Calculated properties

2D heterostructure HfS$_{2}$/MoTeS by r2SCAN+rVV10 with HSE06 band edges (remark: this method failed a lab check: barrier for holes) => valence band offset (MoTeS relative to HfS$_{2}$) 0.628 eV
Ni$_{3}$Sn$_{4}$(001) (C2/m)/MgO(100) (Fm-3m) interface, coincidence cell 2 by r2SCAN+rVV10 (remark: this method failed a lab check: work of separation) => work of separation 0.525 J m-2
AlMo$_{8}$Zn in P4/mmm by a learned potential, on a structure that the potential relaxed and DFT didn't => volume of the MLFF-optimized structure without DFT optimization 15.29 Å^3/atom, MLIP formation energy (MLIP-relaxed structure, no DFT relaxation) 0.040 eV/atom, MLIP energy above competing phases (MLIP-relaxed structure, no DFT relaxation) 136 meV per atom
R-3m Sb(01-15) on P42/mnm GeO2(100), fit 2 by r2SCAN+rVV10 (remark: this method failed a lab check: work of separation) => work of separation 0.286 J m-2